1. LaAgAl2Si [Imm2, no. 44]: DFT-r2SCAN electrons per atom (filled shells, La 5d) 2.3, band centre from the Fermi level (filled shells, La 5d) -2.74 eV, electrons per atom (filled shells, La 4f) 0.2, band centre from the Fermi level (filled shells, La 4f) -2.01 eV, electrons per atom (filled shells, Ag 4d) 9.7, band centre from the Fermi level (filled shells, Ag 4d) -6.05 eV
2. MnRhAu2 [P4/mmm, no. 123]: DFT-r2SCAN mean Bader charge (Mn) 1.03 e, mean Bader charge (Rh) -0.19 e, mean Bader charge (Au) -0.42 e
3. Tl3OI [P63/mmc, no. 194]: r2SCAN+rVV10 field gradient Vzz (Tl) -22.0 ×10²¹ V/m², field gradient's asymmetry (Tl) 0.94, field gradient Vzz (O) -1.00 ×10²¹ V/m², field gradient's asymmetry (O) 0.00, quadrupole coupling size (O) 0.618 MHz, highest NQR line (O) 0.186 MHz
4. C10H8MnN14 [P-1, no. 2]: r2SCAN+rVV10 bulk modulus 15 GPa
5. Sc3Cu4Sn2 [P-62m]: DFT-r2SCAN states at the Fermi level 0.61 per eV per atom
6. clinopyroxene CaMnSi2O6: r2SCAN+U electrons per atom (filled shells, Mn 3d) 5.2, band centre from the valence band top (filled shells, Mn 3d) -2.09 eV, electrons per atom (filled shells, Si 3p) 0.9, band centre from the valence band top (filled shells, Si 3p) -6.16 eV, electrons per atom (filled shells, O 2p) 5.2, band centre from the valence band top (filled shells, O 2p) -4.42 eV
7. KLi6TaO6 [R-3m, no. 166]: r2SCAN shifted to the HSE06 gap onset of direct absorption at 1 per μm 6.52 eV, calculated onset above band gap 0.33 eV, onset of direct absorption at 10 per μm 6.64 eV, direct absorption at 589 nm 0.00 per μm, efficiency of an ideal solar cell 0.5 μm thick by direct absorption 0.0 %
8. Ta3MoS6 [P6322, no. 182]: DFT-r2SCAN net magnetic moment 0.00 μB per atom
9. Ti6Mo2Zn [C2/m, no. 12]: DFT-r2SCAN states at the Fermi level per eV per atom of its element (Ti 3d) 0.92, states at the Fermi level per eV per atom of its element (Mo 4d) 0.47, states at the Fermi level per eV per atom of its element (Zn 3d) 0.022
10. FeGeSe [P21/c, no. 14]: DFT-r2SCAN bulk modulus 128 GPa
11. Y3NiAl3Sn2 [P-62m]: DFT-r2SCAN absorption of a small sphere in water (400 to 700 nm) 12 μm²/μm³, absorption of a small sphere in water (700 to 1350 nm) 4.7 μm²/μm³
12. Ag2Bi2PdO6 [C2/m, no. 12]: DFT-r2SCAN electrons per atom (filled shells, Ag 4d) 9.7, band centre from the valence band top (filled shells, Ag 4d) -2.92 eV, electrons per atom (filled shells, Bi 6s) 1.8, band centre from the valence band top (filled shells, Bi 6s) -9.15 eV, electrons per atom (filled shells, Bi 6p) 1.3, band centre from the valence band top (filled shells, Bi 6p) -4.28 eV
13. BaCa2LaRu [P4/mmm, no. 123]: DFT-r2SCAN permittivity at 633 nm (ε1) -2.9, permittivity at 633 nm (ε2) 15
14. Mg3MnO4 [I4/mmm, no. 139]: r2SCAN+U shifted to the HSE06 gap refractive index at long wavelengths 1.80, electronic permittivity 3.25, refractive index at 589 nm 1.83, birefringence at long wavelengths 0.024, birefringence at 589 nm 0.027, Abbe number 45
15. Pd3SnO6 [Cmmm]: DFT-r2SCAN field gradient Vzz (Sn) 7.34 ×10²¹ V/m², field gradient's asymmetry (Sn) 0.65
16. ZnInGa5 [P4/mmm, no. 123]: DFT-r2SCAN nearest neighbours (Ga–Ga) 2.84 Å, nearest neighbours (Zn–Ga) 2.84 Å, nearest neighbours (In–Ga) 2.96 Å
17. Ti2Ni9Si [P4/mmm, no. 123]: DFT-r2SCAN formation energy -0.45 eV per atom
18. Co2CuAl3 [P4/mmm, no. 123]: DFT-r2SCAN nearest neighbours (Co–Al) 2.44 Å, nearest neighbours (Cu–Al) 2.56 Å
19. NaEuCu2F8 [I422, no. 97]: r2SCAN+U site moments (Eu) 5.92 μB, site moments (Cu) 0.79 μB, site moments (F) 0.04 μB
20. NaZnGaF6 [P-31c, no. 163]: DFT-HSE06 calculated least direct gap 7.55 eV, calculated band gap with spin-orbit coupling 7.51 eV
21. VCo6Zn5 [Cmmm, no. 65]: DFT-r2SCAN volume 11.7 Å³ per atom
22. RbCuPtSe3 [P21/m, no. 11]: r2SCAN+rVV10 states at the Fermi level per eV per atom of its element (Cu 3d) 0.24, states at the Fermi level per eV per atom of its element (Pt 5d) 0.30, states at the Fermi level per eV per atom of its element (Se 4p) 0.31
23. ScHSe [P-6m2, no. 187]: r2SCAN + spin-orbit coupling r2SCAN gap with the coupling 1.05 eV
24. RhPtZnGa [Pmmm, no. 47]: DFT-r2SCAN volume 13.9 Å³ per atom
25. Rh2Pt4Sb [C2/m, no. 12]: DFT-r2SCAN absorption of a small sphere in water (400 to 700 nm) 13 μm²/μm³, absorption of a small sphere in water (700 to 1350 nm) 2.8 μm²/μm³
26. SrPtAuSn2 [P4/nmm, no. 129]: DFT-r2SCAN colour CIELAB (L*) 83, colour CIELAB (a*) -2, colour CIELAB (b*) 7, colour CIELAB (C*) 7
27. Na3ScNp2S6 [C2/m, no. 12]: DFT-r2SCAN net magnetic moment 0.67 μB per atom
28. Y4AgIn [P4/mmm, no. 123]: DFT-r2SCAN magnetisation 0.18 T, spin polarisation at Fermi level 12 %
29. Ba3Al10GeO20 [C2/m, no. 12]: DFT-r2SCAN elastic constant (C46) 4.5 GPa
30. HgCdZnF6 [P-31c, no. 163]: DFT-r2SCAN volume 13.9 Å³ per atom
31. Mg4NiIn [C2/c, no. 15]: DFT-r2SCAN interband ε2 (0.5 eV) 100, interband ε2 (0.75 eV) 78, interband ε2 (1 eV) 58, interband ε2 (1.25 eV) 37, interband ε2 (1.5 eV) 30, interband ε2 (2 eV) 22
32. LaYMg [I4mm]: DFT-r2SCAN resistivity times mean free path along worst axis 35.2 ×10⁻¹⁶ Ω m², spin polarisation of current 1 %